Simulation summary

- tetragonal MgLaInSiO6 in I-4: LDA (remark: doubtful: the cell and its end members may not have kept one structure) energy of mixing from MgLa2SiO6 and MgIn2SiO6 in the I4/m structure 8.862 meV/atom
- HfTiNi4 in F-43m, neutral Hf-on-Ti antisite, 24-atom cell: r2SCAN mean outward shift of the defect site's first shell of neighbours 0.023 Å, largest shift of a host atom 0.067 Å
- HgZn2S2Se in R3m, (11-20) surface, 3.9 Å film: vdW-DF3-opt1 electron affinity 3.96 eV
- trigonal Zr2N in P-3m1, (10-10) surface plane, film 5.6 angstroms in thickness: r2SCAN surface energy 2.37 J/m²
- Ti6PtGe2 in P-62m, (10-10) surface, 12.4 Å film: PET-OMat-S (machine-learned potential) surface energy 1.94 J/m²
- tetragonal LaRuCoB2 in I-4m2, neutral Co on the Ru site, 25-atom cell, chemical potentials of the pure elements: r2SCAN defect formation energy 0.36 eV
- hexagonal Zr3NiCu2Al3 in P-62m, (10-10) surface plane, film 5.6 angstroms in thickness: LDA work function 3.62 eV
- β-MgMoO4 in C2/m, substitutional P impurity at the Mg site (site 1 of 2), doped with 25% phosphorus: LDA net spin moment of the cell 1 μB
- NbWAlC in P-3m1, neutral Al-on-Nb antisite, 32-atom cell, from the pure elements: HSE06 (remark: doubtful: it includes the strain energy of another functional's geometry) defect formation energy 1.79 eV
- tetragonal TaVSi in P4/nmm, (1 0 0) surface plane, film 5.3 angstroms in thickness: r2SCAN+SOC surface energy 2.93 J/m²
- Y3PtZn3Si2, (10-10)-oriented film, ~12 Å thick, indexed on the ordered crystal's axes: HSE06 calculated band gap 0.00 eV
- MgTe, (010)-oriented film, about 14 Å thick, with sulfur in place of the outermost tellurium: PBEsol electron affinity 3.60 eV
- tetragonal CuCr2Se4 in I41/amd, substitutional Ga impurity at the Cu site, 1 out of 4: PBEsol density of states within about 0.4 eV of the Fermi level 0.288 states/eV per atom, spin polarisation near the Fermi level 69.37 %, net spin moment of the cell 22.09 μB, largest spin moment on one atom 2.841 μB
- cubic Sc4Sn3 in I-43d, neutral Sn vacancy, simulation box of 28 atoms: r2SCAN density of states within about 0.4 eV of the Fermi level 0.832 states/eV per atom
- Pt5Ni4, (001)-oriented film, ~8 Å slab cut parallel to {210} of the cubic parent structure, with Ir occupying the outermost Ni sites: r2SCAN (remark: doubtful) work function 5.22 eV
- rhombohedral Hf2S3 in R-3, (11-20) surface plane, film 12.1 angstroms in thickness: HISS calculated band gap 0.00 eV
- orthorhombic AgCu9 in Cmmm, neutral Cu vacancy (site 3 of 5), simulation box of 50 atoms: LDA density of states within about 0.4 eV of the Fermi level 0.280 states/eV per atom
- FeGeO3 clinopyroxene in C2/c, (0 0 1) surface plane, film 10.0 angstroms in thickness: r2SCAN electron affinity 4.48 eV
- CuSnSb in F-43m, (110) surface, 6.9 Å film: r2SCAN calculated band gap 0.00 eV
- tetragonal MgZn2S3 in I-4m2, neutral S vacancy (next to 4 Zn), simulation box of 30 atoms: r2SCAN mean outward shift of the defect site's first shell of neighbours -0.240 Å, largest shift of a host atom 0.508 Å
- YRh2B2C in I4/mmm, (100) surface, 7.5 Å film: r2SCAN density of states within about 0.2 eV of the Fermi level 0.301 states/eV per atom
- tetragonal RhCu5 in P4/mmm, (1 1 0) surface plane, film 11.0 angstroms in thickness: PBEsol surface energy 1.97 J/m²
- tetragonal BaTeSe2 in P4mm: r2SCAN-L calculated band gap 0.00 eV
- InSnSb in R3m, (11-20) surface, 6.3 Å film: mBEEF work function 4.18 eV
- tetragonal GaAl4As5 in I-4m2, (1 0 0) surface plane, film 8.0 angstroms in thickness: vdW-DF3-opt2 (remark: doubtful: it includes the strain energy of another functional's geometry) surface energy 0.86 J/m²
- YbCr2Si2 in I4/mmm, (100) surface, 5.6 Å film: r2SCAN (remark: doubtful) work function 3.98 eV
- monoclinic Na2TlInS4 in P2/m, substitutional Cd impurity at the Tl site, 1 out of 4: HSE06 (remark: doubtful: it includes the strain energy of another functional's geometry) substitution energy 0.24 eV
- rhombohedral NiSeS in R-3m, 2D sheet, 1 ML: rVV10 energy of formation -0.24 eV per atom
- monoclinic VPd2NiGe2 in P21/m, (0 0 1) surface plane, film 14.4 angstroms in thickness: PBEsol surface energy 2.00 J/m²
- Ti2GaC MAX phase in P63/mmc, substitutional vanadium impurity at the Ga site, 1 out of 8: r2SCAN density of states within about 0.4 eV of the Fermi level 0.450 states/eV per atom, spin polarisation near the Fermi level 5.22 %, net spin moment of the cell 2.998 μB, largest spin moment on one atom 2.271 μB
- cubic YRuGa3 in Pm-3m, substitutional Pb impurity at the Ga site (14-fold site), 1 out of 18: r2SCAN substitution energy 0.00 eV
- hexagonal Ca2Cu3Zn in P63/mmc, (10-10) surface plane, film 4.6 angstroms in thickness: HSE06 density of states within about 0.2 eV of the Fermi level 0.461 states/eV per atom